HSE06-D3(BJ)//r2SCAN+rVV10 run on α-cristobalite SiO2(101) with 4.9 single silanols per nm², reaction O-AlMe(OiPr)* + H → O-Al(OiPr)(CH2)* + H2 (hydrogen abstraction by a radical; following O-H* + AlMe2(OiPr) → O-AlMe(OiPr)* + CH4; the grafted Al is bonded to one O and one OH of the surface), 1.63 nm² cell (remark: not checked against measurements) finished: activation energy with respect to the adsorbed reactant = 0.27 eV, transition-state energy relative to the separated reactants = 0.24 eV, reverse reaction barrier relative to the adsorbed product state = 0.36 eV, overall activation energy, largest rise from any state to a later one, with desorption included = 0.27 eV